First-principles data

the transition state of the gas-phase ligand exchange MoH2Cp2 + SiH3N(CH3)2 → MoH(N(CH3)2)Cp2 + SiH4 (singlet-state reaction) was studied in ωB97X-D3(BJ), where its imaginary frequency ν‡ (absolute value) equals 520 cm^-1, its Mo···Si separation in the additional bonding contact between the reactants equals 3.48 angstrom, its Mo-Si MBO (additional reactant–reactant bond) equals 0.14 and its Hirshfeld charge of the first reactant fragment equals 0.34 e.

Within ωB97X-D3(BJ), the transition state of the gas-phase ligand exchange SiH2I2 + Al(C2H5)3 → SiHI2CH2CH3 + AlH(C2H5)2 (singlet path) is found to have an imaginary frequency ν‡ (absolute value) of 98 cm^-1, a Si···Al separation in the additional bonding contact between the reactants of 2.58 angstrom, a Si-Al MBO (additional reactant–reactant bond) of 0.28 and a Hirshfeld charge of the first reactant fragment of -0.12 e.

Within ωB97X-D3(BJ), the transition state of the gas-phase abstraction Ir(MeCp)(chd) + O → Ir(cyclo[C(CH2)CHCHCHCH])(chd) + OH (triplet path; chd: 1,3-cyclohexadiene) is found to have an imaginary frequency ν‡ (absolute value) of 945 cm^-1, a Hirshfeld charge of the first reactant fragment of 0.13 e and an integrated spin density on the atoms of reactant 1 of 0.48.

the transition state of the gas-phase reaction Al(CH3)3 + Si(NH2)(OSiH3)3 → Al(NHSi(OSiH3)3)(CH3)2 + CH4 (singlet path; second reactant: a molecular model of an amino group on oxide; surface modeled: silicon oxynitride) was studied in ωB97X-D3(BJ), where its imaginary frequency ν‡ (absolute value) equals 1485 cm^-1, its Al···H separation in the additional bonding contact between the reactants equals 1.79 angstrom, its Al-H MBO (additional reactant–reactant bond) equals 0.19 and its Hirshfeld charge of the first reactant fragment equals -0.01 e.

Within ωB97X-D3(BJ), the transition state of the gas-phase insertion SiH2Cl2 + SiCl2 → SiHCl2SiHCl2 (singlet path) is found to have an imaginary frequency ν‡ (absolute value) of 494 cm^-1 and a Hirshfeld charge of the first reactant fragment of 0.00 e.

the transition state of the gas-phase addition MoO2Br2 + BCl3 → MoO(BCl2O)Br2Cl (singlet path) was studied in ωB97X-D3(BJ), where its imaginary frequency ν‡ (absolute value) equals 36 cm^-1 and its Hirshfeld charge of the first reactant fragment equals 0.31 e.

Within ωB97X-D3(BJ), the transition state of the gas-phase protolysis Rh(MeCp)(chd) + HCl → Rh(chd)Cl + MeCpH (singlet path; MeCpH: 1-methylcyclopentadiene, chd: 1,3-cyclohexadiene) is found to have an imaginary frequency ν‡ (absolute value) of 225 cm^-1 and a Hirshfeld charge of the first reactant fragment of 0.49 e.

TS(Ru(CO)4 + Si2H6 → Ru(SiH3)2(CO)4, gas-phase oxidative addition) (singlet-state reaction) was studied in ωB97X-D3(BJ), where its imaginary frequency ν‡ (absolute value) equals 437 cm^-1 and its Hirshfeld charge of the first reactant fragment equals 0.09 e.

Within ωB97X-D3(BJ), the transition state of the gas-phase ligand exchange Cu(acac)2 + AlH(CH3)2 → CuH(acac) + Al(acac)(CH3)2 (doublet path, step 2 of 2; acac: acetylacetonate) is found to have an imaginary frequency ν‡ (absolute value) of 75 cm^-1, a Cu···Al separation in the additional bonding contact between the reactants of 2.81 angstrom, a Cu-Al MBO (additional reactant–reactant bond) of 0.28, a Hirshfeld charge of the first reactant fragment of 0.21 e and an integrated spin density on the atoms of reactant 1 of 0.86.

the transition state of the gas-phase reaction Hf(CH3)2Cp2 + HOSiH2OSiH2OH → Hf(OSiH2OSiH2OH)(CH3)Cp2 + CH4 (singlet path; second reactant: a molecular model of a pair of neighbouring silanols; surface modeled: silica) was studied in ωB97X-D3(BJ), where its imaginary frequency ν‡ (absolute value) equals 476 cm^-1, its Hf···H separation in the additional bonding contact between the reactants equals 2.22 angstrom, its Hf-H MBO (additional reactant–reactant bond) equals 0.15 and its Hirshfeld charge of the first reactant fragment equals 0.07 e.

the gas-phase protonolysis TS for SiH3N(CH3)2 + N2H4 → SiH3NHNH2 + HN(CH3)2 (singlet-state reaction) was studied in ωB97X-D3(BJ), where its imaginary frequency ν‡ (absolute value) equals 1359 cm^-1 and its Hirshfeld charge of the first reactant fragment equals -0.01 e.

the gas-phase protonolysis TS for Al(CH3)3 + HI → Al(CH3)2I + CH4 (singlet-state reaction) was studied in ωB97X-D3(BJ), where its imaginary frequency ν‡ (absolute value) equals 493 cm^-1 and its Hirshfeld charge of the first reactant fragment equals -0.07 e.